At the r2SCAN+rVV10 level, ScGa2S4 [R-3m] shows a magnetic moment of 0.00 Bohr magnetons per atom. According to HSE06, ZnAlON [Pca21] has a valence-band Nv*K* at the HSE06 level of 2.5, a mh* in the lightest direction (HSE06) of 0.51 m0, a HSE06 hole effective mass along the heaviest direction of 7.06 m0, a min[E_VB1(k) − E_VB2(k)] for the top two valence bands near the VBM (HSE06) of 0.10 eV, an assured p-type complexity factor at the HSE06 level of 2.5 and an assured hole DOS mass mdh calculated with the HSE06 hybrid functional of 2.20 m0.